Computed values

[HSE] α-aluminium oxide, F_{O}–Zr_{Al}, charge -1, spin 1/2, about C1 symmetry, nucleus: Al with 5 O at 1.89 to 2.05 Å, 3.06 Å from the atom with the most spin (remark: the isotropic part lacks core polarization): isotropic ²⁷Al HFCC = -37.2 MHz, ²⁷Al anisotropic hyperfine constant b (A∥ = a + 2b) = 2.72 MHz
[DD-PBE0 on HSE06 geometries] wurtzite AlN [P63mc], Hf on Al's site next to Y on Al's site, charge 0, spin 1/2, about C1 symmetry, nucleus: Al with 4 N at 1.86 to 1.90 Å, 3.14 Å from the atom with the most spin (remark: the isotropic part lacks core polarization): isotropic ²⁷Al HFCC = 15.0 MHz, ²⁷Al anisotropic hyperfine constant b (A∥ = a + 2b) = 0.85 MHz